SevenNet-0 (machine-learned potential) gives BaAuNiAs2 [I-4m2] (remark: doubtful: it relaxed to a cell whose proportions differ from the given one's by over 8%) a formation energy of -0.55 eV per atom.

PET-MAD-S 1.6 (machine-learned potential) predicts that Sr2Sc2InGa [Imma] has a formation energy of -0.48 eV per atom.

MS2 gives CaRhP [P-6m2] (remark: doubtful: it includes the strain energy of another functional's geometry) a formation energy of -0.82 eV per atom.

HSE06+D3(BJ) gives Sn3Se4Te2 [C2/m] (remark: doubtful: it includes the strain energy of another functional's geometry) a formation energy of -0.23 eV per atom.

PET-OMat-S (machine-learned potential) gives BaPt [R-3m] a formation energy of -0.65 eV per atom.

PET-OMAD-S (machine-learned potential) gives BaIn2S2Se2 [Cccm] a formation energy of -1.05 eV per atom.

r²SCAN+rVV10 gives Sn5S4Se [R-3m] a formation energy of -0.48 eV per atom.

r2SCAN gives Sc2AsS [R-3m] a formation energy of -1.90 eV per atom.

HSE06+D3(BJ) gives V3S3SeTe2 [Cm] (remark: doubtful: it includes the strain energy of another functional's geometry) a formation energy of -0.83 eV per atom.

r²SCAN+rVV10 gives TaPt2S3Se3 [P3m1] (remark: doubtful: it includes the strain energy of another functional's geometry) a formation energy of -0.65 eV per atom.

LDA gives Ta2HfNbC2 [P-1] (remark: doubtful: it includes the strain energy of another functional's geometry) a formation energy of -0.62 eV per atom.

LDA predicts that CdHg2ZnTe3S [Cm] (remark: doubtful: it includes the strain energy of another functional's geometry) has a formation energy of -0.28 eV per atom.

r²SCAN+SOC gives In4N2PAs [P3m1] a formation energy of -0.04 eV per atom.

PBEsol gives Ti7InN2 [Fm-3m] a formation energy of -0.91 eV per atom.

r2SCAN gives tulameenite (FePt2Cu) a formation energy of -0.29 eV per atom.

PBEsol+D3(BJ) predicts that Ga6P3SbAs2 [Cm] has a formation energy of -0.24 eV per atom.